GGA-PBEsol predicts that a (100) surface slab of CsS3V (~10 Å thick, indexed on the ordered crystal's axes, outermost S replaced by O) has an IP of 3.8 eV.
GAM predicts that a (0 1 0) slab of SeTe2Zn3 [Cc] (film thickness 12.6 Å) has an IP of 5.2 eV.
r2SCAN meta-GGA predicts that the (11-20) surface of corundum-type Ti2O3 [R-3c] (7.6 Å film) has an IP of 3.9 eV.
GGA-PBEsol gives a (0 1 0) slab of CdMg2S3 [Fdd2] (film thickness 6.0 Å) an IP of 6.1 eV.